rVV10 predicts that SnAuAg (1 1 0) (space group F-43m, No. 216) (9.0 Å film) (remark: doubtful) has a DOS near E_F (about ±0.2 eV) of 0.298 states/eV per atom.
r2SCAN+SOC predicts that rock-salt strontium polonide (0 0 1) (13.5 Å film) has an ionisation energy of 3.90 eV.
PBEsol predicts that NiCu3Ba2P8 (space group P-4m2, No. 115) has a computed E_gap of 0.00 eV.
HSE06 predicts that RhLaBN (0 0 1) (space group P4/nmm, No. 129) (7.5 Å film) has a computed E_gap of 0.00 eV.
r²SCAN gives the (001) surface of CoGa2Al6 (space group Immm) (18.7 Å film) a ⟨d_NN⟩ of 2.430 angstrom, a separation of the film's two opposite outermost atomic planes of 16.98 angstrom and a shortest interatomic contact of 2.344 angstrom.
r²SCAN predicts that RbCsTe3 (1 1 0) (space group Cmc21, No. 36) (6.8 Å film) has an ionisation energy of 4.02 eV.
vdW-DF2 predicts that a neutral Cu vacancy defect in Cu2Pt7Ba3 (space group R-3m, No. 166) (36-atom cell) has a DOS near E_F (about ±0.4 eV) of 0.425 states/eV per atom.
r²SCAN predicts that Nb3C (space group Pmmn, No. 59) has an E_form of -0.40 eV/atom.
r2SCAN+D3(BJ)-ATM gives a neutral In vacancy defect (next to 4 S) in In5AgS4Se4 (space group P-42m, No. 111) (28-atom cell) (remark: doubtful) a M_tot per cell of 0.333 Bohr magnetons and a maximum site-projected spin moment of 0.141 Bohr magnetons.
BEEF-vdW predicts that a neutral Sb-on-Sn antisite (next to 11 Ag and 1 Cu) in Sn3CuAg11Sb (space group Pmm2, No. 25) (32-atom cell) has a DOS near E_F (about ±0.4 eV) of 0.259 states/eV per atom.
r²SCAN predicts that Sn3Sr2O8 (1 1 0) (space group C2/m, No. 12) (16.7 Å film) has a computed E_g (direct) of 2.619 eV.
PBEsol gives GaAg2Ca (1 0 0) (space group Pnma, No. 62) (7.7 Å film) a surface energy of 0.99 J/m².